Computed values

| Crystal | Symmetry | System | Functional | Result |
|---|---|---|---|---|
| HfZr6CN6 | No. 8 | +1.5% biaxial strain in the (100) plane | PET-MAD-S 1.6 (machine-learned potential) | E(ε) − E(0) 7.991 meV per atom; mean in-plane normal stress in the tension-positive convention 6.822 GPa |
| Cr2FeCoO6 (chromium iron cobalt oxide) | No. 146 | -1% biaxial strain in the (11-20) plane | SevenNet-0 (machine-learned potential) | E(ε) − E(0) 1.173 meV per atom; mean in-plane normal stress in the tension-positive convention -1.881 GPa |
| NaSrP (sodium strontium phosphide) | No. 189 | -0.5% biaxial strain in the (0001) plane | DFT (PBE) | E(ε) − E(0) 0.428 meV per atom; mean in-plane normal stress in the tension-positive convention -0.416 GPa |
| Pt3Pb2TeS | No. 160 | +1.5% biaxial strain in the (0001) plane, other dimensions held | DFT (PBE) | E(ε) − E(0) 2.508 meV per atom; mean in-plane normal stress in the tension-positive convention 1.186 GPa |
| BaCaTi2O6 (barium calcium titanium oxide) | No. 123 | +1.5% biaxial strain in the (001) plane | PET-MAD-S 1.6+D3(BJ) (machine-learned potential) | E(ε) − E(0) 6.115 meV per atom; mean in-plane normal stress in the tension-positive convention 5.313 GPa |
| α-LaB3O6 | - | -1.2% biaxial strain in the (001) plane | PET-OMAD-S (machine-learned potential) | E(ε) − E(0) 1.257 meV per atom; mean in-plane normal stress in the tension-positive convention -1.658 GPa |
| BeGa2O4 (beryllium gallium oxide) | No. 11 | +1.2% biaxial strain in the (001) plane | r2SCAN meta-GGA | E(ε) − E(0) 2.295 meV per atom; mean in-plane normal stress in the tension-positive convention 2.712 GPa |
| ordered Ba0.5Sr0.5Al4 | No. 65 | -1.6% uniaxial strain along [100] | SevenNet-0 (machine-learned potential) | E(ε) − E(0) 0.479 meV per atom; uniaxial stress σ (positive in tension) -0.420 GPa |